DFT results

amorphous-phase InGaZnO4, O atom (neighbours Ga at 1.81 Å (which has 4 O), In at 2.17 Å (5 O), In at 2.21 Å (6 O); 3.6 Å from the defect) at an O vacancy holding one H (charge 0; as H on metal; the missing O was bonded to 2 In, 1 Ga and 1 Zn; nearest metals In at 1.9 Å, In at 2.1 Å, Zn at 2.2 Å, Ga at 3.3 Å and Ga at 3.4 Å) by r2SCAN (remark: a learned potential made the glass; it may ionize in a larger cell; this form is never the stable one in HSE06) -> s-channel spin population in the atom's projector augmented-wave sphere 0.007 electrons, p component of the local spin magnetization in the PAW sphere 0.055 electrons
Ga-Zn-O in the amorphous phase (Ga:Zn at. ratio 1:5), Zn atom (neighbours O at 1.95, 1.98, 2.03 and 2.13 Å; nearest metal Zn at 2.87 Å; 3.05 Å from the defect) at an O vacancy (charge +1; the missing O was bonded to 4 Zn; nearest metals Zn at 1.8 Å, Zn at 2.3 Å, Zn at 2.5 Å, Zn at 2.7 Å and Zn at 3.1 Å) by LAK on r2SCAN geometries (remark: a learned potential made the glass; it may ionize in a larger cell; this form is never the stable one in HSE06) -> s-channel spin population in the atom's projector augmented-wave sphere 0.005 electrons, p component of the local spin magnetization in the PAW sphere 0.004 electrons, local d spin magnetization in the PAW sphere 0.005 electrons
amorphous In-Ga-Zn-O (In:Ga:Zn = 1:3:6), Zn atom (neighbours O at 1.96, 2.00, 2.12 and 2.16 Å; H at 1.72 Å; nearest metal Zn at 3.16 Å; 1.72 Å from the defect) at interstitial H (charge 0; as H on metal; nearest metals Zn at 1.7 Å, Zn at 1.7 Å, Ga at 2.5 Å, Zn at 2.9 Å and In at 3.4 Å) by HSE06 on r2SCAN geometries (remark: a learned potential made the glass; the structure isn't a minimum in HSE06; this form is never the stable one in HSE06) -> s-channel spin population in the atom's projector augmented-wave sphere -0.002 electrons, p component of the local spin magnetization in the PAW sphere 0.022 electrons, local d spin magnetization in the PAW sphere 0.045 electrons